DFT results

compound  case  method  remark  result
oxygen vacancy close to the interface between amorphous SiO2 and (-201) β-Ga2O3  β-Ga2O3 side of interface 2, 1.7 Å deep, site bound to 3 Ga atoms  r2SCAN  one site in one model; a metastable level in HSE06; a nearby site is lower; a lower state of another sort isn't counted; includes a wider rearrangement of the stack; not converged with the cell's size; the same calculation in HSE06 missed its lab check  (+2/+1) trap energy level above the β-Ga2O3 valence band (ET − EV) 2.06 eV
interstitial H near the interface of amorphous Al2O3 on β-Ga2O3(-201)  5.0 Å into the β-Ga2O3 from interface 2, bonded to 1 O at charge +1, bonded to 2 Ga at charge -1  HSE06  one site in one model; one charge is only metastable; this method missed its lab check  (+1/-1) trap energy level above the β-Ga2O3 valence band (ET − EV) 4.27 eV; transition level below conduction band of β-Ga2O3 (+1/-1) -0.07 eV; thermodynamic charge-state transition energy (+1/-1) measured from the valence band top of amorphous Al2O3 3.57 eV; thermodynamic transition level (+1/-1), energy below the conduction band minimum of amorphous Al2O3 1.87 eV